Simulation summary

DFT-HSE06 predicts that the (100) surface of Sr2MnO3Cl (P4/nmm) (9.6 Å film) (remark: doubtful: it includes the strain energy of another functional's geometry) has a surface formation energy of 0.75 J/m². MS-PBEl gives the (010) surface of monoclinic Cs2Cd2SnTe4 (C2/m) (9.3 Å thick film) (remark: doubtful: it includes the strain energy of another functional's geometry) a surface formation energy of 0.17 J/m².